Computed values

A Ga atom (neighbours O at 1.88, 1.94, 1.96 and 2.11 Å; H at 1.59 Å; nearest metal Ga at 2.88 Å; 1.59 Å from the defect) at an O vacancy holding one H (charge -1; as H on metal; the missing O was bonded to 3 Ga; nearest metals Ga at 1.5 Å, Ga at 1.7 Å, Ga at 2.0 Å, Ga at 3.1 Å and Ga at 3.3 Å) in am-Ga2O3 was studied in LAK on r2SCAN geometries (remark: such values missed their lab check; a learned potential made the glass; metals trap two of the electrons), where its quadrupole coupling C_Q of ⁷¹Ga equals -21.6 MHz and its field-gradient asymmetry η equals 0.28.

Within HSE06 on r2SCAN geometries, a Ga atom (bonded to 5 O; 3.76 Å from the defect) at an O vacancy (charge +2; the missing O was bonded to 3 Ga; nearest metals Ga at 2.2 Å, Ga at 2.3 Å, Ga at 2.3 Å, Ga at 3.4 Å and In at 3.4 Å) in amorphous In-Ga mixed oxide with a molar In-to-Ga ratio of 1:5 (remark: such values missed their lab check; a learned potential made the glass; the sign means little, as η is near 1) is found to have a quadrupole coupling C_Q of ⁷¹Ga of -15.9 MHz.

A Ga atom (bonded to 4 O at 1.82 to 1.87 Å) in amorphous In-Ga-Zn oxide (In:Ga:Zn = 2:3:1) (defect-free, quenched sample 6) was studied in DFT-r2SCAN (remark: such values missed their lab check; a learned potential made the glass), where its quadrupole coupling C_Q of ⁷¹Ga equals 11.9 MHz and its field-gradient asymmetry η equals 0.44.

A Ga atom (bonded to 4 O; 2.85 Å from the defect) at interstitial H (charge -1; as H on metal; nearest metals Zn at 1.6 Å, Ga at 1.8 Å, Ga at 2.7 Å, Ga at 2.8 Å and Ga at 2.8 Å) in amorphous Ga-Zn mixed oxide with a molar Ga-to-Zn ratio of 5:1 was studied in DFT-r2SCAN (remark: such values missed their lab check; a learned potential made the glass; usually not the lowest form at this charge), where its quadrupole coupling C_Q of ⁷¹Ga equals 24.7 MHz and its field-gradient asymmetry η equals 0.35.